Calculated properties

orthorhombic BaAl2Ge (Pnma) was studied in r2SCAN meta-GGA, where its net spin moment equals 0.00 μB/atom.
Within r2SCAN meta-GGA, Y3Fe4Rh2Si6 (I4/mmm) is found to have a volume per atom of 15.9 Å3/atom.
orthorhombic Rb3CoO2 (Pnma) was studied in HSE06 hybrid DFT, where its theoretical energy gap equals 2.73 eV.
Within r2SCAN meta-GGA, tetragonal BaZnO (P4/nmm) is found to have a crystallographic density Dx of 6.13 g/cm3, an energy relative to the most stable decomposition products of 53 meV atom⁻¹, a crystal binding energy relative to isolated atoms of 3.93 eV atom⁻¹ and a N(EF) of 0.13 per eV per atom.
tetragonal Ti2TcO6 (P42/mnm) was studied in r2SCAN+U, where its crystallographic density Dx equals 5.01 g/cm3.
Within r2SCAN meta-GGA, monoclinic Au3HSe2O8 (C2/m) is found to have a bulk modulus B0 of 26 GPa.
orthorhombic Bi2Se5 (Pmmn) was studied in r2SCAN+D4, where its net spin moment equals 0.00 μB/atom.
orthorhombic La2VN3 (Immm) was studied in r2SCAN meta-GGA, where its crystallographic density Dx equals 6.71 g/cm3, its energy relative to the most stable decomposition products equals 62 meV atom⁻¹, its crystal binding energy relative to isolated atoms equals 5.93 eV atom⁻¹ and its N(EF) equals 0.14 per eV per atom.
tetragonal Mn2CrO6 (P42/mnm) was studied in r2SCAN meta-GGA, where its crystallographic density Dx equals 5.16 g/cm3, its energy relative to the most stable decomposition products equals 14 meV atom⁻¹ and its crystal binding energy relative to isolated atoms equals 5.05 eV atom⁻¹.
orthorhombic Os2SnB (Pmmn) was studied in r2SCAN meta-GGA, where its crystallographic density Dx equals 14.83 g/cm3, its energy relative to the most stable decomposition products equals 225 meV atom⁻¹, its crystal binding energy relative to isolated atoms equals 6.33 eV atom⁻¹ and its N(EF) equals 0.55 per eV per atom.
Within r2SCAN+rVV10, rhombohedral CaIn2As2 (R-3m) is found to have a net spin moment of 0.00 μB/atom.
Within r2SCAN+rVV10, orthorhombic Ag2TiSnO6 (Pmmn) is found to have a formation energy per atom of -1.62 eV atom⁻¹.
orthorhombic Zn3HfO5 (Pca21) was studied in r2SCAN meta-GGA, where its formation energy per atom equals -2.32 eV atom⁻¹.
Within r2SCAN+rVV10, orthorhombic AgAsSe3 (P212121) is found to have a formation energy per atom of -0.09 eV atom⁻¹.
Within r2SCAN meta-GGA, trigonal NbFe2C2 (P-3m1) is found to have a net spin moment of 0.00 μB/atom.
Within r2SCAN meta-GGA, FeRh2Al3 (P-3m1) is found to have a maximum local moment m_max of 0.88 Bohr magnetons, a μ0M of 0.00 T, a magnitude of the spin polarisation P at the Fermi energy of 0.00 % and an E(lowest non-FM order) − E(FM) of -33 meV per magnetic atom.